DFT results

* IrO<sub>2</sub> (space group P4<sub>2</sub>/mnm), V_Ir–I complex, I neighboring 6 O, incl. Ir vacancy formation, μ_I from HI with H<sub>2</sub> as product, μ_Ir from pure Ir: PBEsol on rescaled r²SCAN geometries (remark: not checked against measurements) solution energy without ZPE correction 3.32 eV, ΔE<sub>sol</sub> (with r2SCAN ZPE correction) 3.34 eV
* tetragonal (P42/nmc) HfO2 with Tb on 18.8% of the cation sites and compensating vacancies on 4.69% of the O sites, stress-free, one quasi-random Hf26Tb6O61 cell: PBEsol (remark: not checked against measurements; the tetragonal cell is distorted, and is tetragonal only on average; nearer to cubic than to tetragonal) mean electronic dielectric constant 5.01
* an N vacancy with added F near the interface of Si3N4 on Si(001), 2.1 Å into the amorphous Si3N4 from interface 1: r²SCAN (remark: one site in one model; includes a wider rearrangement of the stack; the defect moves or rebonds away from this site; not checked against measurements) reaction energy ΔE for passivation with a reservoir of F<sub>2</sub> molecules (Fermi level in the middle of the silicon band gap, negative when exothermic) -6.95 eV, energy change on passivation by HF, giving off 1/2 H<sub>2</sub>, with the Fermi level at the centre of the silicon band gap (negative if energy is released) -4.13 eV
* a-InGaZnO (In:Ga:Zn = 3:1:1), O atom (bonded to 4 In; to 3 In without the defect; 3.84 Å from the defect) at interstitial H (charge -1; as a hydroxyl; nearest metals Zn at 2.3 Å, In at 2.4 Å, In at 2.5 Å, In at 3.0 Å and In at 3.2 Å): r²SCAN (remark: such values missed their lab check; a learned potential made the glass; it may ionize in a larger cell; metals trap two of the electrons, and in HSE06 such forms are almost never as stable as charge +1) nuclear quadrupole coupling constant C_Q of ¹⁷O 3.00 MHz, quadrupolar asymmetry parameter η<sub>Q</sub> 0.44
* gaseous Pd(C11H5F6N2)(hfac) (C11H5F6N2 has SMILES FC(F)(F)c1cc(C(F)(F)F)c(-c2ccccn2)[n-]1), from the crystal structure (P-1, Z = 8, primitive cell): r²SCAN on an unrelaxed geometry taken from a crystal energy gap E(S = 1) − E(S = 0) 252 kJ/mol
* amorphous InZnO_x (In/Zn = 1/5), O atom (bonded to 2 In and 2 Zn; 3.48 Å from the defect) at interstitial H (charge -1; as a hydroxyl; nearest metals Zn at 2.0 Å, Zn at 2.3 Å, Zn at 2.5 Å, Zn at 2.5 Å and Zn at 2.8 Å): r²SCAN (remark: such values missed their lab check; a learned potential made the glass; it may ionize in a larger cell; metals trap two of the electrons, and in HSE06 such forms are almost never as stable as charge +1) nuclear quadrupole coupling constant C_Q of ¹⁷O -1.64 MHz, quadrupolar asymmetry parameter η<sub>Q</sub> 0.80
* adsorbed HCO on the Al-terminated ZrAl<sub>3</sub>(110) slab in the D0₂₃ structure: rev-vdW-DF2 (remark: this method missed its lab check) formation energy E<sub>f</sub> with respect to gaseous CH<sub>4</sub>, H<sub>2</sub>O and H<sub>2</sub> 1.12 eV
* ZrO<sub>2</sub>/SiO<sub>2</sub> gate stack on Si(001), Si atom (bonded to 3 Si at 2.33 to 2.42 Å; 0.0 Å from the defect's centre; 0.7 Å into the Si from the Si/SiO2 interface at the channel's lower face) at a Si dangling bond (backed by three Si) (charge 0; spin moment 1 μB; 0.7 Å into the Si from the Si/SiO2 interface at the channel's lower face) in a stack: HSE06 (remark: one small model of the interface) Si IAO charge (ground state) -0.05 e
* the reaction Al(CH3)* + H* → Al* + CH4* on Al-terminated NiAl(100): RPBE//rev-vdW-DF2 (remark: this method puts whole depositions too far uphill) surface reaction energy ΔE, each adsorbate in its own cell 0.41 eV
* amorphous InGaO_x (In/Ga = 1/1), H atom (neighbours Ga at 1.74 Å (which has 4 O), In at 1.91 Å (5 O); nearest O at 2.36 and 2.38 Å) at interstitial H (charge -1; as H on metal; nearest metals Ga at 1.7 Å, In at 1.9 Å, Ga at 2.9 Å, Ga at 3.0 Å and In at 3.5 Å): HSE06 on r²SCAN geometries (remark: such values missed their lab check, which had only other elements; a learned potential made the glass; usually not the lowest form at this charge) nuclear quadrupole coupling constant C_Q of ²H 0.044 MHz, quadrupolar asymmetry parameter η<sub>Q</sub> 0.69
* anatase TiO2 with 1 Lu for Ti and 1 interstitial H in 8 formula units, lowest arrangement found, stress-free, space group Cm, the ideal anatase cell's axes a ≤ b: LDA (remark: the same calculation in r2SCAN+rVV10 missed its lab check) soft-mode fraction of the ionic dielectric constant along c 0.10
* bixbyite In2O3 (space group Ia-3), Ga on In's site next to a vacancy of In, on the In site with 6 O neighbours at a mean 2.19 Å and the In site with 6 O neighbours at a mean 2.19 Å, net spin 1 μB at charge 0 and 0 μB at charge -1: DD-r²SCAN (remark: such values missed their lab check) Franck–Condon relaxation energy in charge state 0 after a vertical transition from charge state -1 1.49 eV, Huang–Rhys factor S for relaxation in charge state 0 from the geometry of charge state -1 42, energy of the effective phonon mode at charge 0, 1D configuration coordinate for the 0/-1 transition 33 meV, Franck–Condon relaxation energy in charge state -1 after a vertical transition from charge state 0 1.54 eV, Huang–Rhys factor S for relaxation in charge state -1 from the geometry of charge state 0 44, energy of the effective phonon mode at charge -1, 1D configuration coordinate for the 0/-1 transition 32 meV
* C_O + H near the interface of amorphous HfO<sub>2</sub> on amorphous InGaZn<sub>4</sub>O<sub>7</sub>, 0.2 Å from interface 1 on the amorphous HfO<sub>2</sub> side: HISS (remark: one site in one model; a metastable level in HSE06; the glass itself may hold the carrier; the passivant doesn't stay bonded at the defect; includes a wider rearrangement of the stack; the same calculation in HSE06 missed its lab check) E<sub>t</sub> − E<sub>v</sub> (+4/+3), a-InGaZn<sub>4</sub>O<sub>7</sub> 3.04 eV, E<sub>t</sub> − E<sub>v</sub> (+2/+1), a-InGaZn<sub>4</sub>O<sub>7</sub> 3.05 eV
* SiHCl<sub>3</sub>* → SiHCl<sub>2</sub>* + Cl* over RuSi(110) in the CsCl structure type, Ru/Si-terminated, carrying 16.5 Ru/nm², periodic surface cell of 0.97 square nanometres: optB88-vdW//rev-vdW-DF2 (remark: the same calculation in rev-vdW-DF2 missed its lab check on clean surfaces' barriers; the program warned about an electronic state; the saddle is mainly another motion than the bond's breaking; the clean surface's value is doubtful; further bonds break past the saddle) change in apparent activation energy relative to the clean surface, both measured from the gas phase -0.88 eV
* interstitial Ag in Si-rich a-SiN:H (13 at.% H), in charge state 0, mean value across supercells: DD-PBE0 on r²SCAN geometries (remark: not checked against measurements; the glass is a bond-switching model; the guest binds to a flaw of the glass in some cells; a lower path may be missing) migration barrier over 10 Å from the lowest-energy site 1.66 eV
* rutile O<sub>2</sub>Sn (space group P4<sub>2</sub>/mnm), Ta-Zn pair (Ta<sub>Sn</sub>–Zn<sub>Sn</sub>), ground-state configuration in each charge state: HSEsol (remark: the supercell may bias an open shell's anisotropy; not checked against measurements) lowest diagonal component of the elastic dipole tensor in its principal axes, for charge state +1 and a Fermi level at the valence band edge (positive if it swells the crystal) -1.2 eV, middle principal elastic dipole moment at charge +1, Fermi level at VBM (sign convention: positive expands the crystal) -0.4 eV, largest eigenvalue of the defect force-dipole tensor at charge +1, with the Fermi level at the valence band edge (positive when the defect expands the lattice) 3.0 eV
* substitutional H at a lattice site 2.3 Å below the stepped Ru(10-15) surface, H at the side of the vacancy, vacancy formation included: RPBE on rescaled rev-vdW-DF2 geometries (remark: the same calculation in rev-vdW-DF2 missed its lab check on pure metals; metastable, as the impurity lies lower away from the site) substitutional formation energy of H on the Ru site relative to ½ H<sub>2</sub>(g) and bulk Ru 1.96 eV, segregation energy relative to the equivalent site 3.9 Å below the surface (negative if this site is favored) -0.50 eV
* wurtzite GaN, Li atom occupying a Ga lattice site, charge -2, C3v symmetry, local vibrational mode: the 5th highest of 7, mostly of atoms other than the defect's Li, in a phonon gap: r²SCAN (remark: its lab check passed, but had no case like this) harmonic frequency shift on replacing the defect's ⁷Li with ⁶Li 0.5 cm-1, isotopic shift in harmonic frequency on replacing ¹⁴N with ¹⁵N at a site 2.03 Å from the defect's Li -7.5 cm-1
* product complex of the gas-phase protolysis Cu(P(CH3)3)Cp + HI → Cu(P(CH3)3)I + CpH, spin singlet: r²SCAN-D4//ωB97X-D3(BJ) (remark: not checked against measurements) enthalpy relative to the separated reactants at 298 K -129.0 kJ/mol
* oxidation of the In–P bond in the InP cluster model In(OH)<sub>2</sub>(H<sub>2</sub>O)-PH<sub>2</sub> by H<sub>2</sub>O<sub>2</sub> in aqueous solution, 1 extra explicit H2O, etchant concentration 1 mol/L, multi-step oxidative route: r²SCAN-D4/SMD//B3LYP-D4 (remark: this method missed its lab check; in ωB97M-V/SMD it lies below a neighboring minimum, so is no barrier from that side; includes the metal's uptake of water; the metal may hold too few waters) Gibbs free energy of TS3 (2 H transfers) relative to the separated reactants at 25 °C -308.3 kJ/mol
* β-Si<sub>3</sub>N<sub>4</sub>(0001) surface terminated with 6.0 NH<sub>2</sub> and 6.0 NH per nm², band of the N-H stretch of hydrogen-bonded NH bonded to two Si (the lower in wavenumber of 2 such; one mode per cell) at the reacting site after the step N-H* + SiHCl3 → N-SiHCl2* + HCl, slab model with a cell area of 1.5 nm²: rev-vdW-DF2 (remark: the product may have lower forms) ⟨d⟩ of the stretching bonds 1.041 Å
* rutile O<sub>2</sub>Ti, missing O atom, net magnetization 1 μB (q = +1), 2 μB (q = 0): DD-r²SCAN + one-dimensional multiphonon theory with HSE06 coupling (remark: depends on the cell's size; from an extrapolated curve; other routes probably dominate; such values missed their lab check badly, and real capture can be far faster) electron-capture cross section of the +1 charge state at 300 K, direct multiphonon process 8.5e-16 cm²
* wurtzite ZnO (space group P63mc), Cu on Zn's site next to N on O's site, in its lowest form at each charge: HSE06 (remark: not checked against measurements) defect relaxation volume in charge state -1 at E<sub>F</sub> = E<sub>VBM</sub> 0.5 Å³, relaxation volume for q = -1, E<sub>F</sub> at the CBM -2.1 Å³, linear strain dependence of the formation energy under in-plane biaxial tension on (001), defect charge -1, Fermi level pinned at the valence band edge -21 meV/%, dE_f/dε (uniaxial stress ∥ [100], tensile ε > 0, q = -1, E<sub>F</sub> = E<sub>VBM</sub>) -6 meV/%
* 4H-CSi (space group P6<sub>3</sub>mc), Si-N pair (Si<sub>C</sub>–N<sub>i</sub>), ground-state configuration in each charge state: HSE06 (remark: the pair may not be bound; not checked against measurements) lowest diagonal component of the elastic dipole tensor in its principal axes, for charge state -1 and a Fermi level at the valence band edge (positive if it swells the crystal) 30.1 eV, middle principal elastic dipole moment at charge -1, Fermi level at VBM (sign convention: positive expands the crystal) 33.6 eV, largest eigenvalue of the defect force-dipole tensor at charge -1, with the Fermi level at the valence band edge (positive when the defect expands the lattice) 48.4 eV
* sapphire (Al<sub>2</sub>O<sub>3</sub>), Ir atom occupying an Al lattice site, charge +1, spin 1/2, about C3 symmetry, nucleus: Al with 6 O at 1.81 to 2.07 Å, 2.72 Å from the atom with the most spin: DD-PBE0 on HSE06 geometries (remark: the isotropic part lacks core polarization) a<sub>iso</sub>(²⁷Al) 4.10 MHz, axial part b of the aluminum-27 hyperfine interaction (A∥ = A<sub>iso</sub> + 2b) 1.07 MHz
* gaseous WO2(NEt2)2, name: bis(diethylamido)dioxotungsten: ωB97M-V//ωB97X-D3(BJ) energy change of the cation on relaxation from the neutral geometry -0.26 eV
* amorphous GaZnO_x (Ga/Zn = 2/1), O atom (of a hydroxyl; neighbours Ga at 1.92 Å (which has 4 O), Zn at 2.01 Å (4 O), Zn at 2.18 Å (4 O); H at 0.985 Å; 0.98 Å from the defect) at interstitial H (charge +1; as a hydroxyl; nearest metals Ga at 2.4 Å, Zn at 2.5 Å, Ga at 2.7 Å, Ga at 2.8 Å and Zn at 2.8 Å): LAK with a full core hole on r²SCAN geometries (remark: such values missed their lab check; a learned potential made the glass) chemical shift of the O K absorption edge onset vs. the same atom with the defect absent 2.58 eV, defect-induced shift of the same atom's O K-edge absorption centroid 0.96 eV
* α-cristobalite SiO2(101) with 4.9 single silanols per nm², reaction O-Sb(NMe2)2* + H2S → O-Sb(NMe2)(SH)* + HNMe2 (co-reactant's ligand exchange; following O-H* + Sb(NMe2)3 → O-Sb(NMe2)2* + HNMe2; the grafted Sb is bonded to one O of the surface), 1.63 nm² cell: r²SCAN+rVV10 zero-point vibrational energy (ZPVE) correction to the barrier height, measured from the adsorbed state -0.04 eV, zero-point correction to E<sub>TS</sub>, with the separated reactants as the zero of energy 0.03 eV, change in the pre-reaction adsorption energy on including ZPE 0.07 eV, zero-point energy correction to the reaction energy from the separated reactants to the separated products 0.13 eV
* Si_Co substitutional defect at the coincidence-site interface of B20-type CoSi(001) and Ti-terminated TiN(111), 1.15 nm² per antisite atom, 6:15 surface unit cells, rotation angle 0°, misfit strains of 1.5% and -2.4% taken up by TiN: r²SCAN (remark: not checked against measurements; an idealized interface, with no sites tried inside the TiN; r2SCAN probably overstates its magnetism; the host has moments that may be an artifact; the interface was relaxed in a higher electronic state) energy of the solute at its most stable segregation site minus that on a substitutional site in bulk CoSi -1.69 eV
* an intermediate of the gas-phase oxidative addition Ir(Me-amd)(CO) + CH4 → IrH(Me-amd)(CH3)(CO), singlet, with both the old and the new bonds; Me-amd: N,N'-dimethylacetamidinate: ωB97X-D3(BJ) ΔS with respect to the free reactants at 298 K and 1 bar -138.3 J/(mol K), Hirshfeld partial charge summed over the first reactant's atoms -0.10 e
* proton dissociation step [RhCl(H₂O)₅]^2+ <=> [RhCl(OH)(H₂O)₄]^+ + H^+ in water: PBE0-D3(BJ)/SMD//B3LYP-D4 with 12 explicit outer waters (remark: the same calculation in ωB97M-V/SMD missed its lab check; the method's mean absolute error on like measurements is 2.2 log units) pK_a at 25 °C -0.3
* Ti→Mn substitution at the coincident-site-lattice interface of C54 TiSi<sub>2</sub>(001) and cubic 3C-SiC(111) (Si-terminated), 1 solute per 0.59 nm², 3:7 surface-cell coincidence, twist 10.7°, SiC strain 1.6% and 1%, axes set so that a < b < c: RPBE (remark: the same calculation in r2SCAN missed its lab check; an idealized interface, with no sites tried inside the SiC) change in Griffith work of interfacial separation per solute atom (Rice-Wang, negative if embrittling), solute on the TiSi<sub>2</sub> fracture surface 0.16 eV